## Ca$_3$GeO$_5$ (P$\bar{4}$3m)
PBEsol results
frequency of the lowest Γ-point optical mode (negative values denote imaginary frequencies): 152.4 1/cm
mean high-frequency relative permittivity: 3.609
n$_{avg}$ (long-wavelength limit, mean over directions): 1.900
birefringence (n$_e$ − n$_o$): 0.000

## Ga$_2$InAlS$_4$Se$_2$ (P1)
vdW-DF2 results
calculated energy band gap: 0.2 eV

## Hg2Ge2P3As (C2)
r²SCAN results
bulk modulus B: 70 GPa

## TiPb$_2$F$_8$ (C2/m)
rVV10 results
atomic volume: 16 Å^3/atom

## ordered Mg$_{0.75}$Cd$_{0.25}$ (Pm$\bar{3}$m)
optB88-vdW results
formation energy per atom: -0.1 eV/atom
lab value: CdMg3 (P63/mmc): formation enthalpy -22.6 kJ/mol, or -0.0586 eV/atom (298 K)

## Ga$_3$In$_2$As$_2$Sb$_3$ (R3m)
GAM results
atomic volume: 31 Å^3/atom

## SnMgPAs (I2$_1$2$_1$2$_1$)
r²SCAN results
formation energy per atom: -0.4 eV/atom

## In2GaTe2Se (P-3m1), +3% biaxial strain in the (11-20) plane
PBEsol results
free-carrier plasma energy averaged over all directions: 6.100 eV
(ρλ)_avg over directions: 12.41 10⁻¹⁶ Ω m²
strain-induced change in total energy: 11.48 meV/atom
⟨σ$_∥$⟩ (tension positive): 2.423 GPa

## La$_2$Cd (Cmcm)
optB86b-vdW results
electronic density of states near the Fermi level (within about 0.2 eV): 1.030 states/eV per atom

## I$_8$BrCl$_3$ (P1)
r2SCAN+D3(BJ) results
longest I bond length in the first coordination shell: 3.588 Å

## Mo$_2$Si$_2$C (P6$_3$/mmc)
HSE06 results
calculated energy band gap: 0.0 eV

## K$_2$Cs$_2$OAt$_2$ (I4/mmm)
PET-MAD-S 1.6+D3(BJ) (machine-learned potential) results
frequency of the lowest Γ-point optical mode (negative values denote imaginary frequencies): 28.19 1/cm

## CaIrRuGe2 (I-4m2)
r²SCAN results
atomic volume: 18 Å^3/atom

## W$_2$NbTiN$_4$ (Pmm2)
HSE06 results
electronic density of states near the Fermi level (within about 0.2 eV): 0.253 states/eV per atom

## Y3AlO (Pm-3m)
BEEF-vdW results
electronic density of states near the Fermi level (within about 0.2 eV): 0.617 states/eV per atom
polycrystalline shear modulus in the Voigt-Reuss-Hill approximation: 50.55 GPa
VRH Young's modulus: 126.6 GPa
elastic constant C$_{11}$: 152.6 GPa
elastic constant C$_{12}$: 51.28 GPa
elastic constant C$_{44}$: 50.48 GPa

## Si$_5$C (P3m1)
LDA results
electronic density of states near the Fermi level (within about 0.2 eV): 0.117 states/eV per atom

## Sc$_2$SiGeS$_6$ (R3)
MACE-MPA-0+D3(BJ) (machine-learned potential) results
frequency of the lowest Γ-point optical mode (negative values denote imaginary frequencies): 98.72 1/cm

## PtCoGe$_2$Si$_2$ (R$\bar{3}$m)
PBEsol results
remark: without LO-TO splitting
maximum zone-center phonon frequency (no LO-TO splitting): 317 1/cm

## ordered GaP$_{0.2}$As$_{0.8}$ (R3m)
r²SCAN results
atomic volume: 22 Å^3/atom

## InZn$_2$Hf$_3$ (P4/mmm), +0.5% uniaxial strain parallel to [001]
PET-OMat-S (machine-learned potential) results
atomic volume: 19 Å^3/atom

## Ti4RuPd (P4/mmm)
HSE06 results
electronic density of states near the Fermi level (within about 0.4 eV): 0.527 states/eV per atom

## TlTeS (P1), +2.25% biaxial strain in the (001) plane
PBEsol results
strain-induced change in total energy: 2.047 meV/atom
⟨σ$_∥$⟩ (tension positive): 0.482 GPa

## Ca$_4$NAsTe (Cmcm)
r²SCAN results
atomic volume: 25 Å^3/atom

## fluorite-type PtAl2 (Fm-3m)
PET-OMAD-S (machine-learned potential) results
polycrystalline shear modulus in the Voigt-Reuss-Hill approximation: 45.35 GPa
VRH Young's modulus: 122.2 GPa
elastic constant C$_{11}$: 181.5 GPa
elastic constant C$_{12}$: 108.9 GPa
elastic constant C$_{44}$: 52.63 GPa
Γ-point frequency of the computational cell's topmost phonon branch: 331.3 1/cm

## PdMoHf$_2$ (P4/mmm)
PBEsol results
bulk modulus B: 170 GPa

## Zn$_3$Hg$_2$MgSe$_6$ (P3m1)
r2SCANh results
calculated energy band gap: 1.2 eV

## AlGa$_5$P$_6$ (C222)
r2SCAN0 results
calculated minimum vertical band gap: 3.086 eV

## CuMoNbTi (F$\bar{4}$3m)
PBEsol results
electronic density of states near the Fermi level (within about 0.2 eV): 0.995 states/eV per atom
average Fermi velocity: 3.408 10⁵ m/s

## HfBaN$_2$ (I$\bar{4}$2d)
r²SCAN results
crystallographic density D$_x$: 7.482 g/cm^3
average nearest-neighbour interatomic distance: 2.229 Å
a-axis lattice constant: 5.956 Å
lattice parameter c: 8.605 Å
average of the 4 shortest interatomic distances from the Hf site: 2.051 Å

## MgSc$_2$O$_4$ (R3m)
rigid-ion Morse (force field) results
frequency of the lowest Γ-point optical mode (negative values denote imaginary frequencies): 125.3 1/cm

## InHf$_2$B$_2$ (Cmmm)
r2SCAN+SOC results
formation energy per atom: -0.7 eV/atom

## Ga3N2As (I-4m2)
r²SCAN results
electronic density of states near the Fermi level (within about 0.2 eV): 0.073 states/eV per atom